Calculated properties

r2SCAN on HSE06 geometries predicts that Cd on In's site in bixbyite In2O3 in Ia-3 (charge 0, spin 1/2, on the In site with 6 O at a mean 2.19 Å, about C2 symmetry) has a total net spin on cadmium atoms of 0.10 electrons, a total net spin on indium atoms of -0.02 electrons and a total net spin on oxygen atoms of 0.93 electrons.